Computed values

| crystal | case | theory | remark | ³¹P principal hyperfine coupling constant (smallest in magnitude) [MHz] | intermediate-magnitude principal value of the ³¹P hyperfine tensor [MHz] | largest-magnitude eigenvalue of A(³¹P) [MHz] |
|---|---|---|---|---|---|---|
| InP | vacancy–Mg complex (V_P–Mg_In), charge +1, spin 1/2, about C3v symmetry, nucleus: P with 4 In at 2.52 to 2.59 Å, 2.52 Å from the atom with the most spin, mean of 3 alike | DFT-HSE06 | this charge is never the stable one; the isotropic part lacks core polarization | 5.91 | 7.21 | 34.7 |